First-principles data

When the oxidation of the Si–Ge bond in SiH2(GeH3)-GeH3 (a cluster model of SiGe) by aqueous H2O2 in the presence of NH3 (3 further explicit waters, etchant at 1 mol/L, its parts already together, an alternative to the lowest path found, one-step oxidation) is calculated with r2SCAN-D4/SMD//B3LYP-D4 (remark: this method missed its lab check; ωB97M-V's barriers for Ge and SiGe are far above those from measured etch rates), the free energy of activation ΔG_act (25 °C, max. rise from reactants or any prior minimum) is 56.4 kJ mol⁻¹. We ran DFT-PBEsol on a cluster of 2 Pt atoms on graphene (lowest form found, unreacted with the surface) (remark: the same calculation in r2SCAN+rVV10 missed its lab check; the program warned about an electronic state) and found that its cluster binding energy per atom with respect to atoms in vacuum (> 0 if bound) is 2.77 eV.